First-principles data

DFT-PBEsol predicts that the (11-20) face of manganese bismuth arsenide Mn2BiAs (space group P-6m2) (3.8 Å film) has a work function of 4.4 eV. DFT-PBEsol predicts that the (100) face of NiFe intermetallic (space group C2/m) (8.1 Å film) has a work function of 5.0 eV. DFT-PBEsol predicts that a neutral Ga vacancy in a sheet of GaSe (under +2% of biaxial strain in its plane, 36-atom cell) has a work function of 5.6 eV. DFT-PBEsol gives ordered WGe0.5Si1.5(010) (space group Amm2) (6.9 Å film) a work function of 4.4 eV. DFT (LDA) predicts that ordered Zr0.5Ti0.5N(110) (space group P4/mmm) (8.8 Å film) has a work function of 2.8 eV. DFT-PBEsol gives the (100) face of magnesium copper oxide MgCuO2 (space group Pmn21) (8.3 Å film) a work function of 5.2 eV. SCAN gives epsilon-CoSi(001) (8.9 Å film) a work function of 4.6 eV. In experiments on CoSi (P213), the work function is 4.87 eV (polycrystal). DFT-PBE predicts that a (0001) film of Co (about 8 Å thick, with Pd for the outermost Co) has a work function of 5.0 eV.